tungsten trioxide (WO₃) (Pm-3m); PET-OMAD-S (machine-learned potential); polycrystalline longitudinal sound velocity 7.574 km/s; isotropic aggregate VS 4.231 km/s; Debye temperature from elastic wave velocities 584.9 K [experiment: WO3 (phase not stated): Debye temperature 380 K (1 to 55 K, calorimetric, heat capacity)]
HfNbCrN3 (C2/m); DFT (PBEsol) (remark: not the ground state); polycrystalline longitudinal sound velocity 6.878 km/s; isotropic aggregate VS 3.795 km/s; Debye temperature from elastic wave velocities 579.4 K
ordered Sc₃Hf₀.₅Zr₀.₅ (Pmm2); DFT (PBEsol); polycrystalline longitudinal sound velocity 4.965 km/s; isotropic aggregate VS 2.823 km/s; Debye temperature from elastic wave velocities 328.8 K
magnesium copper silver iodide MgCuAgI₄ (I-4); DFT (PBEsol); polycrystalline longitudinal sound velocity 2.367 km/s; isotropic aggregate VS 1.261 km/s; Debye temperature from elastic wave velocities 130.4 K
Mg4ZnCdO6 (C2); DFT (PBEsol); polycrystalline longitudinal sound velocity 7.416 km/s; isotropic aggregate VS 4.210 km/s; Debye temperature from elastic wave velocities 644.8 K
inverse perovskite Ba₃PbO; N12; polycrystalline longitudinal sound velocity 3.308 km/s; isotropic aggregate VS 2.019 km/s; Debye temperature from elastic wave velocities 208.0 K
SnGe₂SiSe₇S (P1); DFT (PBEsol); polycrystalline longitudinal sound velocity 2.687 km/s; isotropic aggregate VS 1.563 km/s; Debye temperature from elastic wave velocities 171.9 K
NaLiScSbS₄ (P2/m); DFT (PBEsol); polycrystalline longitudinal sound velocity 5.298 km/s; isotropic aggregate VS 3.103 km/s; Debye temperature from elastic wave velocities 378.7 K
barium indium oxide BaIn₂O₄ (Fd-3m); DFT (r2SCAN); polycrystalline longitudinal sound velocity 4.933 km/s; isotropic aggregate VS 1.962 km/s; Debye temperature from elastic wave velocities 261.9 K
Cs₂Ru₄AsP₃ (Amm2); DFT (PBEsol); polycrystalline longitudinal sound velocity 3.822 km/s; isotropic aggregate VS 2.220 km/s; Debye temperature from elastic wave velocities 259.8 K
B3 magnesium selenide; hybrid DFT (HSE06); polycrystalline longitudinal sound velocity 4.731 km/s; isotropic aggregate VS 2.324 km/s; Debye temperature from elastic wave velocities 261.4 K
chromium iron silicide CrFeSi (F-43m); SevenNet-0 (machine-learned potential); polycrystalline longitudinal sound velocity 5.953 km/s; isotropic aggregate VS 1.283 km/s; Debye temperature from elastic wave velocities 184.8 K
tin dioxide (SnO₂) (Fd-3m); MACE-MPA-0 (machine-learned potential); polycrystalline longitudinal sound velocity 4.941 km/s; isotropic aggregate VS 2.921 km/s; Debye temperature from elastic wave velocities 387.4 K [experiment: SnO2 (P42/mnm): Debye temperature 570 K; SnO2 (rutile, P42/mnm): longitudinal speed of sound 7.062 km/s (298 K, Hill average from single-crystal constants, ultrasonic pulse), transverse speed of sound 3.84 km/s]
Al4Ga2AsP5 (P1); PET-MAD-S 1.6+D3(BJ) (machine-learned potential); polycrystalline longitudinal sound velocity 6.698 km/s; isotropic aggregate VS 3.836 km/s; Debye temperature from elastic wave velocities 463.1 K
ZnCoTe₂O₆ (P2₁/c); DFT (r2SCAN); polycrystalline longitudinal sound velocity 4.957 km/s; isotropic aggregate VS 2.769 km/s; Debye temperature from elastic wave velocities 399.5 K
MgZnSc4Se8 (F-43m); DFT (PBEsol); polycrystalline longitudinal sound velocity 4.583 km/s; isotropic aggregate VS 2.217 km/s; Debye temperature from elastic wave velocities 257.9 K
ZrNb3Ta2Au4 (Amm2); DFT (PBEsol); polycrystalline longitudinal sound velocity 4.425 km/s; isotropic aggregate VS 2.182 km/s; Debye temperature from elastic wave velocities 280.2 K
intermetallic Co₂AgCu (R-3m); DFT (PBEsol); polycrystalline longitudinal sound velocity 5.234 km/s; isotropic aggregate VS 2.656 km/s; Debye temperature from elastic wave velocities 383.1 K
intermetallic Zr₆MnSnPb (P-6); DFT (PBEsol); polycrystalline longitudinal sound velocity 4.506 km/s; isotropic aggregate VS 2.235 km/s; Debye temperature from elastic wave velocities 270.5 K
In₂Ga₆AsPSb₆ (Imm2); PET-OMAD-S (machine-learned potential); polycrystalline longitudinal sound velocity 3.925 km/s; isotropic aggregate VS 2.155 km/s; Debye temperature from elastic wave velocities 235.5 K
indium gallium aluminum antimonide InGaAl₃Sb₅ (Imm2); DFT (PBEsol); polycrystalline longitudinal sound velocity 4.258 km/s; isotropic aggregate VS 2.382 km/s; Debye temperature from elastic wave velocities 253.9 K
francium cesium copper bromide Fr₃CsCuBr₃ (Amm2); DFT (PBEsol); polycrystalline longitudinal sound velocity 1.920 km/s; isotropic aggregate VS 1.023 km/s; Debye temperature from elastic wave velocities 93.40 K
MnGa12 (Im-3); MACE-MPA-0 (machine-learned potential); polycrystalline longitudinal sound velocity 3.418 km/s; isotropic aggregate VS 1.698 km/s; Debye temperature from elastic wave velocities 218.2 K
Fe5Pt2PdNi2 (Pmmm); DFT (PBEsol); polycrystalline longitudinal sound velocity 5.371 km/s; isotropic aggregate VS 2.837 km/s; Debye temperature from elastic wave velocities 407.7 K
intermetallic Ta₄VMo (I4/mmm); DFT (PBEsol); polycrystalline longitudinal sound velocity 4.583 km/s; isotropic aggregate VS 2.168 km/s; Debye temperature from elastic wave velocities 285.4 K
Sr₃NBi (Pm-3m); DFT (r2SCAN); polycrystalline longitudinal sound velocity 4.240 km/s; isotropic aggregate VS 2.671 km/s; Debye temperature from elastic wave velocities 286.1 K
GaBSi₄P₂ (I-4); PET-OMat-S+D3(BJ) (machine-learned potential); polycrystalline longitudinal sound velocity 7.774 km/s; isotropic aggregate VS 4.597 km/s; Debye temperature from elastic wave velocities 587.3 K
intermetallic Ta₈VMo₃ (I4mm); DFT (PBEsol); polycrystalline longitudinal sound velocity 4.590 km/s; isotropic aggregate VS 2.134 km/s; Debye temperature from elastic wave velocities 280.3 K
vacancy-ordered double perovskite rubidium hexachlorotitanate; DFT (PBEsol); polycrystalline longitudinal sound velocity 2.867 km/s; isotropic aggregate VS 1.594 km/s; Debye temperature from elastic wave velocities 176.9 K
intermetallic BaPtGa (P2₁3); PET-OMat-S (machine-learned potential); polycrystalline longitudinal sound velocity 2.962 km/s; isotropic aggregate VS 1.337 km/s; Debye temperature from elastic wave velocities 148.2 K
Mn2Rh3Ge (Cmmm); DFT (PBEsol); polycrystalline longitudinal sound velocity 5.723 km/s; isotropic aggregate VS 2.976 km/s; Debye temperature from elastic wave velocities 416.1 K
Ti₆AsPO (Cm); DFT (PBEsol); polycrystalline longitudinal sound velocity 7.252 km/s; isotropic aggregate VS 4.053 km/s; Debye temperature from elastic wave velocities 559.6 K